tetragonal BiOBr in P4/nmm by r2SCAN+rVV10 => energy barrier for interlayer sliding 8.22 meV/Å^2, barrier height for layer gliding (at the higher-barrier gap where there are two) 8.22 meV/Å^2
Sc3SbO6 in P-3 by r2SCAN+D4 => energy barrier for interlayer sliding 3.29 meV/Å^2, barrier height for layer gliding (at the higher-barrier gap where there are two) 3.29 meV/Å^2